Relaxed structures from a DFT study of Nb on Al's site in GaAlSb2 (P-4m2)

They can include metastable forms and reference structures, such as a clean host or a free molecule. Learned potentials proposed many of the starting structures, and made any amorphous part.

A periodic cell (Al11Ga12NbSb24, charge -4), relaxed in DD-RSH-CAM with forces of up to 0.13 eV/Å left:
48
Lattice="-4.3383 -8.6766 -6.1288 4.3383 -8.6766 6.1288 -8.6766 4.3383 6.1288" pbc="T T T"
Nb -3.106 -6.51 -3.72
Al -2.34 -10.974 -2.993
Al -5.385 -6.524 -2.4
Sb -2.39 -8.566 -1.822
Sb -2.338 -4.454 -1.836
Sb -6.464 -4.296 -1.464
Sb -1.985 -13.057 -1.405
Sb -6.546 -8.713 -1.413
Ga -0.228 -8.628 -0.2
Ga -0.213 -4.381 -0.188
Ga -4.293 -8.805 0.036
Ga -8.68 -4.259 -0.039
Ga -4.242 -4.2 -0.002
Ga -12.006 -4.242 0.8
Sb -0.935 -15.195 0.923
Sb -0.045 -10.777 1.391
Sb -4.382 -6.484 1.441
Sb -0.046 -6.506 1.438
Sb -0.091 -2.247 1.444
Sb -8.824 -6.457 1.532
Sb -4.347 -10.965 1.564
Sb -9.005 -2.137 1.551
Sb -4.395 -2.066 1.563
Al -6.691 -2.136 2.945
Al -2.125 -10.88 3.042
Al -6.564 -6.462 2.978
Al -2.213 -6.495 3.008
Al -6.553 -10.856 3.057
Al 2.031 -10.726 3.103
Al -2.197 -2.13 3.081
Al 2.048 -6.521 3.161
Sb -6.514 -13.07 4.518
Sb -2.065 -8.672 4.543
Sb -6.465 -8.627 4.501
Sb -6.597 -4.293 4.526
Sb -6.611 0.006 4.535
Sb -2.176 -4.338 4.591
Sb 2.383 -8.661 4.713
Ga -4.261 -8.734 6.041
Ga 0.117 -8.564 6.112
Ga 0.065 -4.484 6.13
Ga -4.399 -4.345 6.096
Ga -4.455 0.02 6.151
Ga -7.648 -8.794 6.911
Sb -4.457 -6.541 7.629
Sb -4.455 -2.175 7.677
Sb 0.151 -6.535 7.841
Al -2.197 -6.53 9.06

A periodic cell (Al11Ga12NbSb24, charge -3, net moment 1 μB), relaxed in DD-RSH-CAM with forces of up to 0.12 eV/Å left:
48
Lattice="-4.3383 -8.6766 -6.1288 4.3383 -8.6766 6.1288 -8.6766 4.3383 6.1288" pbc="T T T"
Nb -3.055 -6.504 -3.684
Al -2.331 -10.958 -2.997
Al -6.379 -6.535 -2.932
Sb -2.329 -8.562 -1.795
Sb -2.282 -4.455 -1.808
Sb -6.422 -4.312 -1.497
Sb -1.936 -13.038 -1.415
Sb -6.533 -8.715 -1.43
Ga -0.184 -8.615 -0.17
Ga -0.172 -4.385 -0.159
Ga -8.631 -4.25 -0.051
Ga -4.217 -13.068 -0.027
Ga -4.27 -8.717 0.02
Ga -4.216 -4.298 -0.004
Sb -0.843 -15.204 0.816
Ga -11.945 -4.275 0.874
Sb -0.034 -10.777 1.395
Sb -4.38 -6.491 1.522
Sb -0.027 -6.5 1.467
Sb -8.816 -6.447 1.525
Sb -0.095 -2.247 1.458
Sb -8.989 -2.142 1.544
Sb -4.401 -2.135 1.544
Sb -4.338 -10.895 1.551
Al -2.115 -10.857 3.042
Al -6.59 -6.462 3.018
Al -2.18 -6.494 3.042
Al -6.687 -2.151 2.96
Al -6.539 -10.841 3.066
Al 2.035 -10.738 3.102
Al -2.208 -2.163 3.088
Al 2.058 -6.523 3.184
Sb -6.45 -8.629 4.531
Sb -6.494 -13.033 4.558
Sb -2.033 -8.667 4.571
Sb -6.572 -4.291 4.552
Sb -2.161 -4.347 4.63
Sb -6.582 -0.016 4.56
Sb 2.427 -8.682 4.709
Ga -4.235 -8.732 6.052
Ga 0.172 -8.646 6.1
Ga -4.382 -4.341 6.134
Ga -4.426 0.007 6.167
Ga -7.593 -8.771 6.952
Sb -4.439 -6.549 7.644
Sb -4.441 -2.173 7.705
Sb 0.025 -6.523 7.752
Al -2.233 -6.517 9.159

A periodic cell (Al11Ga12NbSb24, charge -1, net moment 1 μB), relaxed in DD-RSH-CAM:
48
Lattice="-4.3383 -8.6766 -6.1288 4.3383 -8.6766 6.1288 -8.6766 4.3383 6.1288" pbc="T T T"
Al -6.527 -6.515 -3.074
Nb -2.202 -6.483 -3.03
Sb -2.172 -13.008 -1.551
Sb -6.488 -4.351 -1.554
Sb -6.488 -8.663 -1.521
Sb -2.162 -8.717 -1.516
Sb -2.152 -4.26 -1.494
Ga -4.332 -13.013 0.006
Ga -8.675 -8.669 -0.007
Ga -4.314 -8.697 0.04
Ga -0.009 -8.712 0.02
Ga -8.649 -4.32 -0.016
Ga -4.329 -4.316 0.025
Ga 0.007 -4.299 0.027
Sb -0.054 -15.202 1.509
Sb 0.002 -10.877 1.543
Sb -8.678 -6.5 1.52
Sb -4.346 -6.497 1.545
Sb 0.011 -6.504 1.516
Sb -8.672 -2.174 1.54
Sb -4.355 -10.867 1.566
Sb -4.346 -2.154 1.565
Sb 0.005 -2.139 1.556
Al -2.153 -6.486 3.045
Al -6.529 -10.857 3.074
Al -2.162 -10.855 3.067
Al -10.836 -6.505 3.061
Al -6.516 -6.501 3.064
Al 2.163 -6.503 3.061
Al -6.518 -2.162 3.077
Al -2.163 -2.149 3.08
Sb -6.506 -13.027 4.586
Sb -6.507 -8.675 4.576
Sb -2.149 -8.66 4.551
Sb 2.163 -8.678 4.575
Sb -6.516 -4.337 4.596
Sb -2.165 -4.331 4.591
Sb -6.518 0.008 4.594
Ga -8.678 -8.691 6.112
Ga -4.309 -8.712 6.102
Ga -0.002 -8.686 6.125
Ga -4.342 -4.35 6.126
Sb -4.345 -6.531 7.638
Sb -4.346 -2.17 7.648
Sb -0.022 -6.516 7.654
Al -6.501 -6.499 9.178
Al -2.188 -6.509 9.184
Ga -4.344 -4.345 12.236

A periodic cell (Al11Ga12NbSb24, charge -1, net moment 3 μB), relaxed in DD-RSH-CAM with forces of up to 0.10 eV/Å left:
48
Lattice="-4.3383 -8.6766 -6.1288 4.3383 -8.6766 6.1288 -8.6766 4.3383 6.1288" pbc="T T T"
Al -6.59 -6.515 -3.065
Sb -2.19 -12.997 -1.567
Sb -6.494 -8.668 -1.52
Sb -2.126 -8.653 -1.5
Sb -6.491 -4.353 -1.541
Sb -2.145 -4.359 -1.504
Ga -0.034 -13.003 -0.023
Ga -4.303 -8.691 0.008
Ga 0.005 -8.711 0.034
Ga -8.647 -4.332 0.003
Ga -4.31 -4.306 0.007
Ga -0.01 -4.291 0.032
Sb -0.202 -15.178 1.456
Sb -8.662 -6.507 1.538
Sb -4.333 -6.499 1.523
Sb 0.022 -6.501 1.516
Sb -8.544 -2.177 1.534
Sb -4.357 -10.858 1.551
Sb 0.002 -10.882 1.558
Sb -4.281 -2.151 1.561
Sb 0.048 -2.125 1.56
Nb -10.912 -2.168 2.933
Al -2.15 -6.493 3.039
Al -6.525 -10.859 3.079
Al -2.176 -10.858 3.071
Al 2.157 -10.891 3.093
Al -10.816 -6.458 3.096
Al -6.491 -6.51 3.07
Al 2.162 -6.505 3.065
Al -6.442 -2.155 3.082
Al -2.121 -2.148 3.076
Sb -6.511 -13.021 4.612
Sb -6.507 -8.685 4.601
Sb -2.154 -8.662 4.564
Sb 2.154 -8.69 4.563
Sb -6.515 -4.337 4.592
Sb -2.167 -4.334 4.585
Sb -6.527 0.009 4.606
Ga -4.309 -8.703 6.123
Ga 0.001 -8.68 6.132
Ga 4.309 -8.682 6.113
Ga -4.345 -4.35 6.124
Ga -0.004 -4.341 6.134
Ga -4.342 0.007 6.125
Sb -4.372 -6.525 7.653
Sb -0.074 -6.511 7.664
Sb -4.346 -2.173 7.655
Al -2.222 -6.506 9.201
